Calculated properties

| compound | symmetry | method | result |
|---|---|---|---|
| LaNiRhSnAs | P4/nmm | r²SCAN | electrons per atom (filled shells, As 4s) 1.5; band centre from the Fermi level (filled shells, As 4s) -11.62 eV; electrons per atom (filled shells, As 4p) 3.7; band centre from the Fermi level (filled shells, As 4p) -3.96 eV |
| CICl2F3 | Cmce | r2SCAN+rVV10 | electrons per atom (filled shells, F 2p) 4.9; band centre from the valence band top (filled shells, F 2p) -6.61 eV |